Relaxed structures from a DFT study of Mg on Ga's site at the Ga core of the 30° Shockley partial in GaP (F-43m)

They can include metastable forms and reference structures, such as a clean host or a free molecule. Learned potentials proposed many of the starting structures, and made any amorphous part.

The defect in the dipole's cell (Ga287MgP288, charge +1), relaxed in r2SCAN:
576
Lattice="20.6184 -18.908 0.9328 19.5518 18.908 -0.8187 0 0 15.4207" pbc="T T T"
P 12.014 9.038 -0.338
Ga 27.619 9.829 -0.278
P 16.533 5.894 -0.17
Ga 25.435 6.678 -0.182
P 18.738 9.032 -0.157
P 25.408 9.033 -0.196
Ga 14.258 9.818 -0.224
P 14.284 12.185 -0.207
P 21.067 2.741 -0.052
Ga 16.599 3.538 -0.103
Ga 23.28 3.529 -0.07
P 23.221 5.887 -0.134
Ga 18.764 6.673 -0.137
Ga 20.965 9.814 -0.149
P 20.967 12.174 -0.123
Ga 16.527 12.965 -0.135
Ga 23.187 12.958 -0.148
P 16.59 15.328 -0.062
P 23.21 15.318 -0.081
Ga 18.833 16.131 -0.032
P 12.473 -0.442 0.143
P 18.967 -0.4 0.073
Ga 14.629 0.396 0.059
Ga 21.181 0.383 0.06
Ga 12.493 -2.808 0.278
Ga 25.805 -2.765 0.256
P 28.159 -6.688 0.401
Ga 10.314 -6.057 0.448
P 30.408 -3.473 0.414
Ga 30.398 -5.859 0.495
P 10.345 -3.743 0.454
P 8.068 -6.738 0.567
Ga 5.862 -2.79 0.683
Ga 32.678 -2.708 0.795
P 5.906 -0.413 0.816
Ga 3.758 0.423 0.916
P 39.641 -0.408 1.04
P 32.821 -0.338 1.109
Ga 37.442 0.401 1.089
P 4.06 2.771 1.147
Ga 6.33 3.539 1.216
P 6.384 5.9 1.319
Ga 33.161 3.607 1.414
P 33.199 5.955 1.463
Ga 8.639 6.655 1.504
P 9.213 -0.602 1.613
P 10.986 2.695 1.627
P 30.941 2.906 1.606
Ga 28.739 6.765 1.636
P 28.735 9.101 1.643
Ga 10.893 9.849 1.565
Ga 13.214 3.527 1.738
P 13.162 5.888 1.663
P 26.552 5.909 1.741
Ga 15.4 6.673 1.742
P 15.386 9.035 1.715
Ga 24.297 9.813 1.741
Ga 26.603 3.547 1.8
P 19.884 5.887 1.8
Ga 22.106 6.671 1.793
P 22.078 9.029 1.776
Ga 17.621 9.817 1.768
P 17.636 12.179 1.794
P 24.292 12.17 1.763
Ga 19.867 12.967 1.814
P 28.857 -0.398 1.938
P 17.725 2.746 1.85
P 24.397 2.747 1.866
Ga 19.947 3.529 1.865
P 19.918 15.329 1.887
Ga 22.145 16.129 1.874
P 15.653 -0.399 2.04
P 22.294 -0.409 2.008
Ga 11.305 0.372 1.996
Ga 17.865 0.392 2.003
Ga 24.489 0.389 1.996
P 18.013 -16.14 2.099
Ga 20.238 -15.342 2.075
P 20.226 -3.548 2.118
Ga 15.778 -2.757 2.138
Ga 22.447 -2.766 2.127
P 20.297 -12.983 2.157
Ga 15.863 -12.177 2.21
Ga 22.529 -12.199 2.171
P 15.866 -9.823 2.24
P 22.548 -9.838 2.203
Ga 18.087 -9.043 2.2
P 18.063 -6.686 2.189
P 24.772 -6.696 2.229
Ga 20.285 -5.905 2.178
P 13.573 -3.558 2.223
P 26.963 -3.546 2.219
Ga 30.909 0.643 2.231
Ga 24.783 -9.059 2.25
Ga 13.612 -5.915 2.263
Ga 27.007 -5.909 2.301
Ga 9.188 -2.89 2.305
Ga 29.191 -2.721 2.264
P 29.278 -9.873 2.399
Ga 11.415 -9.063 2.371
P 11.403 -6.716 2.398
P 31.53 -6.677 2.452
Ga 6.955 -5.96 2.509
Ga 33.78 -5.914 2.637
P 6.972 -3.609 2.557
Ga 7.213 0.389 2.626
P 33.832 -3.545 2.704
Ga 36.1 -2.778 2.8
P 2.736 -0.41 2.849
Ga 0.542 0.404 2.895
P 36.319 -0.414 2.983
Ga 34.127 0.384 3.037
P 7.499 2.707 3.132
P 34.248 2.763 3.297
Ga 32.096 6.729 3.413
Ga 9.779 3.441 3.48
P 9.774 5.83 3.463
P 29.856 6.027 3.545
P 12.015 9.037 3.517
Ga 29.879 3.706 3.554
Ga 12.013 6.657 3.566
Ga 14.257 9.821 3.628
Ga 27.624 9.849 3.587
P 14.278 12.191 3.643
P 14.351 2.741 3.708
P 27.726 2.761 3.721
P 16.528 5.887 3.686
P 23.225 5.893 3.724
Ga 18.76 6.671 3.719
Ga 25.439 6.687 3.672
P 18.739 9.032 3.699
P 25.413 9.044 3.661
Ga 20.967 9.817 3.706
P 20.978 12.18 3.732
Ga 16.521 12.967 3.72
Ga 23.203 12.969 3.707
P 21.074 2.744 3.805
Ga 16.588 3.528 3.757
Ga 23.285 3.534 3.785
P 16.576 15.33 3.795
P 23.255 15.334 3.773
Ga 18.816 16.129 3.824
P 18.999 -0.402 3.931
P 25.606 -0.407 3.943
Ga 14.476 0.391 3.937
Ga 21.202 0.388 3.927
Ga 27.797 0.381 3.885
P 21.336 -16.138 3.995
Ga 16.908 -15.341 4.041
Ga 23.575 -15.341 4.014
Ga 19.113 -2.759 4.038
P 12.231 -0.417 4.041
P 16.962 -12.979 4.12
P 23.642 -12.981 4.102
Ga 19.186 -12.192 4.091
P 19.198 -9.831 4.124
Ga 21.427 -9.049 4.127
P 21.409 -6.689 4.113
Ga 16.952 -5.904 4.118
Ga 23.64 -5.912 4.141
P 23.584 -3.552 4.075
P 16.9 -3.548 4.062
Ga 12.439 -2.77 4.138
Ga 25.811 -2.761 4.113
Ga 25.885 -12.203 4.169
P 25.915 -9.836 4.191
Ga 14.759 -9.046 4.179
P 14.737 -6.693 4.174
P 12.546 -9.839 4.262
Ga 28.159 -9.054 4.299
P 28.169 -6.674 4.252
Ga 10.258 -5.895 4.314
Ga 30.409 -5.844 4.342
P 10.22 -3.506 4.325
P 30.437 -3.451 4.253
P 8.057 -6.709 4.429
Ga 5.934 -2.791 4.533
Ga 32.73 -2.744 4.639
P 6.186 -0.424 4.628
Ga 3.941 0.396 4.741
Ga 31.013 0.629 4.729
P 39.584 -0.409 4.903
Ga 37.391 0.404 4.949
P 33.07 -0.413 4.995
P 4.09 2.758 4.993
Ga 6.348 3.529 5.056
P 6.394 5.896 5.163
Ga 33.193 3.625 5.25
P 33.212 5.967 5.32
P 30.999 2.876 5.426
Ga 8.644 6.657 5.351
Ga 10.893 9.852 5.418
P 10.943 2.671 5.507
P 13.15 5.873 5.523
Ga 28.75 6.745 5.494
P 28.74 9.086 5.498
Ga 13.193 3.504 5.603
Ga 26.606 3.549 5.633
P 26.555 5.908 5.594
Ga 15.392 6.665 5.596
Ga 22.105 6.671 5.648
P 15.381 9.03 5.567
P 22.075 9.029 5.632
Ga 17.618 9.815 5.621
Ga 24.294 9.81 5.597
P 17.636 12.179 5.646
P 24.286 12.165 5.626
P 17.728 2.747 5.703
P 24.404 2.747 5.721
Ga 19.949 3.531 5.718
P 19.883 5.889 5.655
Ga 19.868 12.968 5.665
P 19.921 15.331 5.733
Ga 22.149 16.135 5.715
P 15.669 -0.405 5.839
P 29.086 -0.339 5.784
Ga 17.872 0.392 5.829
Ga 20.231 -15.338 5.93
P 22.317 -0.404 5.875
Ga 24.523 0.39 5.86
P 18.004 -16.138 5.952
P 20.294 -12.978 6.011
Ga 22.526 -12.189 6.027
P 18.067 -6.681 6.049
Ga 20.291 -5.902 6.036
P 13.574 -3.565 6.045
P 20.233 -3.543 5.979
Ga 15.778 -2.762 5.977
Ga 22.457 -2.762 5.986
Ga 11.176 0.364 6.046
Ga 15.875 -12.17 6.063
P 15.871 -9.817 6.099
P 22.551 -9.828 6.058
Ga 18.092 -9.039 6.058
Ga 24.788 -9.048 6.106
P 24.785 -6.683 6.083
Ga 13.615 -5.922 6.101
P 26.997 -3.523 6.067
Ga 29.232 -2.687 6.104
P 29.28 -9.87 6.25
Ga 11.417 -9.072 6.189
P 11.405 -6.726 6.188
Ga 27.024 -5.893 6.153
P 31.53 -6.673 6.304
Ga 6.946 -5.967 6.381
Ga 9.156 -2.886 6.375
Ga 33.784 -5.927 6.5
P 6.947 -3.622 6.454
P 33.839 -3.56 6.573
P 2.761 -0.401 6.639
Ga 36.101 -2.776 6.668
Ga 0.559 0.406 6.704
Ga 7.083 0.408 6.68
P 36.314 -0.41 6.88
Ga 34.138 0.435 6.92
P 7.462 2.736 7.009
P 9.155 -0.595 7.061
P 34.259 2.791 7.154
Ga 9.756 3.461 7.348
P 9.765 5.844 7.32
Ga 32.097 6.743 7.265
Ga 29.889 3.623 7.367
P 29.88 5.969 7.393
Ga 12.009 6.662 7.421
P 12.013 9.04 7.371
Ga 27.619 9.829 7.44
P 16.531 5.896 7.541
Ga 25.436 6.676 7.527
P 25.408 9.031 7.515
Ga 14.259 9.815 7.484
P 14.285 12.182 7.501
P 14.372 2.741 7.561
P 27.721 2.78 7.574
Ga 16.596 3.54 7.608
Ga 23.284 3.531 7.638
P 23.221 5.888 7.578
Ga 18.762 6.675 7.574
P 18.736 9.034 7.554
Ga 20.963 9.816 7.562
P 20.965 12.176 7.588
Ga 16.526 12.967 7.576
Ga 23.186 12.96 7.564
P 23.209 15.319 7.631
Ga 27.906 0.432 7.686
P 21.07 2.742 7.659
P 16.59 15.331 7.652
Ga 18.834 16.132 7.679
P 21.341 -16.137 7.842
P 18.971 -0.398 7.787
P 25.701 -0.396 7.784
Ga 14.624 0.396 7.77
Ga 21.186 0.385 7.779
Ga 16.927 -15.332 7.902
Ga 23.582 -15.343 7.857
P 23.644 -12.983 7.948
Ga 19.193 -12.187 7.949
P 16.885 -3.541 7.918
P 23.607 -3.541 7.93
Ga 19.102 -2.755 7.891
P 12.47 -0.443 7.854
P 16.969 -12.972 7.977
Ga 25.889 -12.212 8.018
P 19.205 -9.827 7.98
P 25.916 -9.842 8.044
Ga 14.751 -9.041 8.034
Ga 21.434 -9.044 7.983
P 14.723 -6.685 8.031
P 21.42 -6.683 7.968
Ga 16.943 -5.899 7.974
Ga 23.652 -5.903 7.996
Ga 12.491 -2.808 7.988
Ga 25.842 -2.755 7.965
P 12.527 -9.814 8.117
P 28.167 -6.677 8.108
P 30.423 -3.464 8.112
Ga 28.159 -9.059 8.153
Ga 10.313 -6.057 8.159
Ga 30.408 -5.859 8.2
P 10.344 -3.744 8.165
P 8.068 -6.738 8.282
Ga 5.86 -2.788 8.395
Ga 32.699 -2.774 8.491
P 5.905 -0.412 8.528
Ga 3.757 0.424 8.628
P 32.973 -0.404 8.806
P 39.647 -0.407 8.753
Ga 37.452 0.405 8.802
P 4.058 2.772 8.858
Ga 6.329 3.539 8.926
P 6.384 5.901 9.029
Ga 33.221 3.633 9.116
P 33.209 5.972 9.172
Ga 8.638 6.655 9.213
P 9.212 -0.602 9.325
Ga 30.994 0.637 9.276
P 10.985 2.695 9.337
P 30.993 2.922 9.325
Ga 28.76 6.728 9.337
P 28.744 9.073 9.347
Ga 10.891 9.848 9.275
Ga 13.213 3.528 9.448
P 13.16 5.889 9.374
P 26.559 5.906 9.448
P 15.383 9.037 9.427
Ga 26.604 3.549 9.507
P 19.882 5.889 9.51
Ga 15.399 6.675 9.453
Ga 22.104 6.672 9.503
P 22.076 9.03 9.486
Ga 17.619 9.818 9.479
Ga 24.296 9.813 9.45
P 17.634 12.181 9.506
P 24.292 12.17 9.474
Ga 19.865 12.968 9.526
P 17.723 2.747 9.559
P 24.406 2.744 9.57
Ga 19.946 3.531 9.572
P 19.916 15.329 9.6
Ga 22.144 16.129 9.586
P 15.65 -0.4 9.749
P 22.337 -0.403 9.707
P 28.995 -0.386 9.717
Ga 11.303 0.372 9.707
Ga 17.86 0.392 9.711
Ga 24.552 0.388 9.692
P 18.016 -16.135 9.812
Ga 20.242 -15.339 9.786
P 20.236 -3.542 9.825
Ga 15.777 -2.757 9.847
Ga 22.46 -2.761 9.834
P 20.3 -12.979 9.866
Ga 15.877 -12.169 9.92
Ga 22.532 -12.194 9.881
P 15.87 -9.817 9.949
P 22.553 -9.832 9.913
Ga 18.092 -9.038 9.91
P 18.068 -6.681 9.898
P 24.785 -6.686 9.939
Ga 20.292 -5.9 9.886
P 13.572 -3.56 9.933
P 26.996 -3.53 9.933
Ga 24.789 -9.052 9.96
Ga 13.611 -5.918 9.972
Ga 27.023 -5.901 10.013
Ga 9.188 -2.89 10.016
Ga 29.248 -2.75 10.001
P 29.277 -9.873 10.108
Ga 11.417 -9.07 10.078
P 11.403 -6.722 10.107
P 31.527 -6.677 10.165
Ga 6.953 -5.959 10.22
P 6.971 -3.608 10.268
Ga 7.212 0.39 10.337
Ga 33.783 -5.932 10.35
P 33.835 -3.567 10.419
Ga 36.094 -2.775 10.513
P 2.734 -0.41 10.562
Ga 0.54 0.404 10.61
P 36.307 -0.405 10.689
Ga 34.132 0.443 10.778
P 7.499 2.708 10.842
P 34.252 2.802 11.028
Ga 32.1 6.724 11.13
Ga 9.779 3.441 11.19
P 9.773 5.831 11.173
P 29.871 5.982 11.248
P 12.013 9.037 11.228
Ga 29.864 3.647 11.307
Ga 12.012 6.658 11.277
Ga 14.255 9.822 11.343
Ga 27.628 9.84 11.287
P 14.35 2.741 11.418
P 27.707 2.769 11.442
P 16.527 5.888 11.397
P 23.226 5.891 11.429
Ga 18.759 6.671 11.43
Ga 25.44 6.685 11.38
P 18.738 9.032 11.409
P 25.414 9.041 11.367
Ga 20.966 9.818 11.417
P 14.274 12.191 11.363
P 20.977 12.18 11.442
Ga 16.517 12.969 11.432
Ga 23.202 12.969 11.417
P 21.074 2.743 11.509
Ga 16.587 3.528 11.467
Ga 23.285 3.534 11.49
P 16.569 15.333 11.508
P 23.255 15.334 11.483
Ga 18.811 16.129 11.537
P 19.003 -0.402 11.63
P 25.659 -0.404 11.643
Ga 14.474 0.391 11.647
Ga 21.208 0.387 11.617
P 21.335 -16.138 11.708
Ga 23.574 -15.341 11.725
Ga 19.114 -2.759 11.743
Ga 27.86 0.42 11.652
Ga 16.922 -15.33 11.759
P 16.968 -12.969 11.834
P 23.64 -12.982 11.812
Ga 19.192 -12.187 11.803
P 19.201 -9.826 11.835
Ga 21.43 -9.046 11.836
P 21.412 -6.686 11.822
Ga 16.953 -5.904 11.827
P 16.901 -3.547 11.77
P 23.593 -3.548 11.783
Ga 12.439 -2.771 11.847
Ga 25.824 -2.763 11.827
P 12.231 -0.418 11.751
Ga 25.883 -12.205 11.879
P 25.913 -9.839 11.902
Ga 14.759 -9.047 11.89
P 14.737 -6.694 11.883
Ga 23.644 -5.91 11.851
P 12.544 -9.843 11.971
Ga 28.157 -9.059 12.01
P 28.166 -6.681 11.968
Ga 10.258 -5.899 12.023
P 10.22 -3.509 12.034
P 30.437 -3.466 11.998
P 8.059 -6.716 12.134
Ga 30.406 -5.855 12.063
Ga 5.934 -2.79 12.243
P 6.186 -0.423 12.339
Ga 32.743 -2.751 12.352
Ga 3.941 0.396 12.452
P 33.038 -0.427 12.626
P 39.572 -0.408 12.615
Ga 37.374 0.403 12.666
P 4.09 2.758 12.704
Ga 6.347 3.528 12.767
P 6.393 5.894 12.873
Ga 33.18 3.659 12.995
P 33.221 5.994 13.042
Ga 8.643 6.655 13.062
Ga 10.892 9.849 13.131
P 10.944 2.671 13.217
P 30.985 2.958 13.197
P 13.15 5.872 13.233
Ga 28.753 6.736 13.196
P 28.741 9.08 13.198
Ga 13.194 3.504 13.313
P 26.553 5.911 13.302
Ga 15.392 6.665 13.308
P 15.381 9.03 13.28
P 22.076 9.027 13.34
Ga 17.618 9.815 13.332
Ga 24.295 9.809 13.305
P 24.287 12.164 13.334
P 17.729 2.746 13.41
P 24.392 2.744 13.426
Ga 19.95 3.53 13.425
Ga 26.589 3.554 13.37
P 19.885 5.887 13.363
Ga 22.106 6.669 13.356
P 17.635 12.178 13.355
Ga 19.867 12.967 13.375
P 19.921 15.33 13.443
Ga 22.149 16.135 13.425
P 15.671 -0.405 13.546
Ga 17.876 0.391 13.532
Ga 24.506 0.385 13.546
Ga 20.228 -15.342 13.644
P 22.303 -0.408 13.565
P 28.895 -0.43 13.607
P 18 -16.14 13.671
P 20.29 -12.982 13.723
Ga 22.521 -12.196 13.738
Ga 20.289 -5.902 13.745
P 20.23 -3.544 13.686
Ga 15.779 -2.762 13.686
Ga 22.451 -2.765 13.691
Mg 31.085 0.578 13.663
Ga 15.882 -12.157 13.78
P 15.874 -9.808 13.811
P 22.543 -9.837 13.768
Ga 24.779 -9.063 13.818
Ga 18.094 -9.034 13.769
P 18.066 -6.679 13.758
P 24.766 -6.704 13.795
Ga 13.615 -5.922 13.811
P 13.575 -3.565 13.754
P 26.956 -3.57 13.789
Ga 29.179 -2.749 13.848
Ga 11.177 0.363 13.756
Ga 11.417 -9.074 13.899
P 11.405 -6.727 13.897
Ga 27 -5.926 13.869
P 29.278 -9.873 13.962
P 31.526 -6.679 14.023
Ga 6.948 -5.97 14.087
Ga 9.157 -2.887 14.084
Ga 33.776 -5.919 14.221
P 6.949 -3.624 14.162
P 33.821 -3.553 14.305
P 2.759 -0.402 14.349
Ga 36.085 -2.78 14.381
Ga 0.555 0.404 14.414
Ga 7.084 0.408 14.39
P 36.288 -0.415 14.597
Ga 34.1 0.404 14.627
P 7.462 2.736 14.719
P 9.157 -0.596 14.77
P 34.244 2.778 14.875
P 9.765 5.843 15.031
Ga 32.085 6.749 14.987
Ga 9.757 3.461 15.059
Ga 29.86 3.68 15.117
P 29.853 6.014 15.124
Ga 12.009 6.66 15.132
P 14.374 2.74 15.271
P 27.699 2.77 15.287
Ga 27.749 0.4 15.436
P 25.575 -0.412 15.505
P 21.34 -16.14 15.553
Ga 16.908 -15.338 15.617
Ga 23.581 -15.346 15.568
P 23.579 -3.556 15.64
P 16.884 -3.541 15.628
Ga 19.101 -2.757 15.6
P 16.963 -12.977 15.691
P 23.642 -12.986 15.659
Ga 19.187 -12.193 15.661
Ga 25.887 -12.216 15.729
P 19.199 -9.833 15.691
Ga 21.426 -9.052 15.695
Ga 14.749 -9.038 15.748
P 14.723 -6.683 15.742
P 21.407 -6.692 15.679
Ga 16.942 -5.899 15.685
Ga 23.637 -5.915 15.707
P 12.525 -9.808 15.832
P 25.912 -9.848 15.755
Ga 28.155 -9.065 15.865
